compound	case	theory	remark	harmonic frequency [cm⁻¹]
α-cristobalite SiO2(101) with a single-silanol density of 4.9 nm⁻²	band of the Si-O stretch of OH bonded to Si (the higher in wavenumber of 2 such; one mode per cell) at the reacting site after the step O-H* + HfCp(NMe2)3 → O-Hf(C5H5)(NMe2)2* + HNMe2, slab model with a cell area of 1.6 nm²	DFT (PBEsol)	such values missed their lab check in r2SCAN+rVV10; the product may have lower forms	981